formula  symmetry  system  method  remark  result
2×1-reconstructed Si(001) with rebonded SB steps, otherwise H-terminated  -  reaction P(SiH3)3(g) → P(SiH3)2* + SiH3* (dissociative adsorption) at two neighbouring rebonded atoms at a step's foot (bare Si and bare Si), 4.73 nm² supercell  HSE06-D3(BJ)//r2SCAN+rVV10  r2SCAN+rVV10 missed its lab check on barriers  activation energy from the adsorbed state 0.08 eV; ETS relative to separated reactants -1.89 eV; reverse activation barrier Ea(rev) 1.37 eV
CNH2 adsorbed on Ru(0001)  -  -  rev-vdW-DF2  this method missed its lab check  formation energy E_f with respect to gaseous CH4, NH3 and H2 0.45 eV
Li2La2Ge3  Cmcm  r2SCAN structure, axes a < c < b  LAK + Boltzmann transport with a constant mean free path  not checked against measurements  Δρ⊥/ρ0 (orbital, averaged over three axes, Bλ = 100 T·nm) 10 %; Δρ⊥/ρ0 (orbital, averaged over three axes, Bλ = 1000 T·nm) 250 %; longitudinal orbital magnetoresistance Δρ/ρ at Bℓ = 100 T nm, averaged over three axes 4.6 %; longitudinal orbital magnetoresistance Δρ/ρ at Bℓ = 1000 T nm, averaged over three axes 45 %
gas-phase dissociation Ru(CO)2(CNMe) → Ru(CO)(CNMe) + CO  -  CNMe: methyl isocyanide  CCSD(T)//ωB97X-D3(BJ)  not checked against measurements; a ground state's spin is unsure  bond dissociation energy D_0 1.81 eV
amorphous In-Ga-Zn-O (In:Ga:Zn = 1:4:1)  -  O atom (bonded to 2 In and 1 Ga; 3.15 Å from the defect) at an O vacancy (charge 0; the missing O was bonded to 1 In and 2 Ga; nearest metals In at 1.1 Å, Ga at 1.5 Å, Ga at 3.2 Å, Ga at 3.3 Å and Ga at 3.4 Å)  HSE06 on r2SCAN geometries  such values missed their lab check; a learned potential made the glass; includes a lasting rearrangement of the glass  ¹⁷O NMR quadrupolar coupling parameter C_Q 5.00 MHz
rearranged form of amorphous Si3N4 with NH2 and NH  -  one impact of a neutral 25 eV Ar atom, incident along the normal, on a line that passes 1.32 Å from N 3.1 Å below the top and 1.86 Å from N 2.8 Å below the top, slab at 0 K, at the moment of the greatest force on the projectile  RPBE on r2SCAN geometries  not checked against measurements; one trajectory, not a mean; a learned potential made the glass  E_pot relative to the resting slab plus the isolated projectile 14.51 eV
gas-phase reaction NbO(NH2)3 → NbO(NH2)2 + NH2  -  -  CCSD(T)//PBE0-D3(BJ)  not checked against measurements  bond-breaking enthalpy at 298 K 388.3 kJ/mol
SiO2 on Si(001) (model 4)  -  Si dangling bond (backed by three Si, a model of the Pb1 centre) (charge 0; spin moment 1 μB; 0.8 Å into the Si from the interface; nearest its centre are Si at 0.0 Å, Si at 2.4 Å and Si at 2.4 Å) in a stack  PBEsol on HSE06 geometries  atoms' shifts narrowly missed their lab check; one small model of the interface  defect-induced O 1s BE shift in the initial-state approximation (one atom, 4.1 Å from the defect center) -0.02 eV
polar orthorhombic ZrO2 (space group Pca2_1) with 12.5% of the cations replaced by In and 12.5% by Ta  -  zero stress, single Zr24In4Ta4O64 SQS, lowest-energy unconstrained switching path found, 32 f.u. reversed  DFT-r2SCAN  not checked against measurements  transition-state energy for polarization switching, relative to the initial polar state 27.2 meV per formula unit
gas-phase dissociative ionization e⁻ + IrCp(CO)(PF3) → Ir(CO)(PF3) + Cp⁺ + 2 e⁻  -  -  B2GP-PLYP-D3(BJ)//ωB97X-D3(BJ)  not checked against measurements  thermochemical threshold at 0 K 12.79 eV
cobalt cluster (4 atoms) on SiO2 (α-cristobalite, (101) surface, 4.9 Si-CH3 per nm²)  -  most stable cluster geometry obtained, surface reaction not included  r2SCAN+rVV10  this method missed its lab check; rests on an intact structure that is metastable against reacting with the surface; the reference is hcp Co, though this method puts fcc lower  formation energy per atom with respect to bulk metal 2.81 eV
initially bare Cu(111), after adsorbing 27.3 O per nm²  -  0.66 nm² cell  r2SCAN+rVV10  a rebuilt layer, which a real surface needn't reach  pre-modification mean Bader charge, lifted surface Cu bonded to 2 added O -0.01 e; average Bader atomic charge after the modification, for lifted surface Cu bonded to 2 of the added O 0.64 e; initial (pre-modification) average length of the surviving Cu–Cu back bonds of a lifted surface Cu that gains 2 O from the added atoms 2.514 Å; average length of the intact Cu–Cu back bonds after surface modification, for a lifted surface Cu bonded to 2 added O 2.787 Å